PtNiPb2O6 (space group R3, #146)
functional: PET-OMat-S (machine-learned potential)
lowest Γ-point phonon frequency excluding acoustic modes (imaginary reported as negative): 66.86 cm-1

Co5Cu (space group P-6m2, #187)
functional: EAM (force field)
lowest Γ-point phonon frequency excluding acoustic modes (imaginary reported as negative): 66.24 cm-1

U2Nb (space group P6/mmm)
functional: r2SCAN meta-GGA
lowest Γ-point phonon frequency excluding acoustic modes (imaginary reported as negative): 109.9 cm-1

C5H5NS3 (space group P-1, #2)
functional: rVV10
lowest Γ-point phonon frequency excluding acoustic modes (imaginary reported as negative): 39.64 cm-1

CaInAsSe (space group R3m, #160)
functional: SevenNet-0 (machine-learned potential)
lowest Γ-point phonon frequency excluding acoustic modes (imaginary reported as negative): 37.60 cm-1

Fe2MnPdNi4 (space group P4/mmm, #123)
functional: DFT-LDA
lowest Γ-point phonon frequency excluding acoustic modes (imaginary reported as negative): 142.7 cm-1

Pd9Pb2Ge (space group P-3m1, #164)
functional: PET-OMat-S (machine-learned potential)
lowest Γ-point phonon frequency excluding acoustic modes (imaginary reported as negative): -38.33 cm-1

Mn5Ga2Al (space group I4/mmm, #139)
functional: MACE-MPA-0 (machine-learned potential)
remark: not the ground state
lowest Γ-point phonon frequency excluding acoustic modes (imaginary reported as negative): 115.7 cm-1